Calculated properties

r2SCAN+rVV10 gives Sn on the Hg site in mercury telluride (HgTe) (F4̄3m) (1 in every 16 substituted) a substitution energy of 0.75 eV.
DFT (LDA) gives NiHf₂Ge₂ (C2/m) (remark: doubtful: it includes the strain energy of another functional's geometry) a formation energy of -0.76 eV/atom.
DFT-r2SCAN predicts that a (100) slab of Pd₂Nb₅ (I4/mmm) (4.9 Å slab) has a work function of 3.76 eV.
DFT-HSE06 gives Si substituting for As (site 2 of 5) in Ga3Al3PAs5 (P1) (1 in 10) (remark: doubtful: it includes the strain energy of another functional's geometry) a substitution energy of 2.43 eV.
DFT (LDA) predicts that GaInSeTe (P3m1) (remark: doubtful: the gap is so narrow that the bands may be inverted) has an electron effective mass of 0.41 m_e.
DFT-HSE06 gives ordered Ag₂Te₀.₅S₂.₅ (I4/m) a density of states within about 0.4 eV of the Fermi level of 0.395 states/eV per atom.
DFT-r2SCAN gives Ti on the In site in AlGaInN₃ (P6₃mc) (1 in every 8 substituted) (remark: doubtful) a substitution energy of -2.73 eV.
SOGGA predicts that V substituting for Ti in YTi2Co3 (P4/mmm) (1 in 8) (remark: doubtful: it includes the strain energy of another functional's geometry) has a substitution energy of 1.63 eV.
MS0 gives a (110) slab of IrGe (Pnma) (9.0 Å slab) a density of states within about 0.2 eV of the Fermi level of 0.484 states/eV per atom.
r2SCAN+rVV10 gives a (100) slab of CuNi₂Zr (I4/mmm) (5.7 Å slab) a work function of 4.04 eV.
DFT-HSE06 predicts that a neutral Ni self-interstitial in In₃Ag₃Ni₄ (P3̄m1) (pure-element reservoirs, 30-atom supercell) (remark: doubtful: it includes the strain energy of another functional's geometry) has a formation energy of -0.37 eV.
DFT-PBEsol predicts that a (010) slab of InHg₂Se (C2/m) (10.2 Å slab) has an electron affinity of 4.46 eV.
r2SCAN+D3(BJ) predicts that Cd substituting for Ga (14-fold site) in YRh4CuGa2 (P4/mmm) (1 in 8) has a density of states within about 0.4 eV of the Fermi level of 0.527 states/eV per atom.
BEEF-vdW gives a (112̄0) slab of BiZrHfSb (P3̄m1) (10.3 Å slab) (remark: doubtful: it includes the strain energy of another functional's geometry) a surface energy of 1.12 J/m2.
r2SCAN+SOC gives a (100) slab of Bi₂In₃Ca (C2/c) (10.6 Å slab) (remark: doubtful) a density of states within about 0.2 eV of the Fermi level of 0.409 states/eV per atom.
DFT-HSE06 predicts that a (110) slab of zinc orthostannate (Zn₂SnO₄) (Cmmm) (4.8 Å slab) has a surface energy of 0.44 J/m2.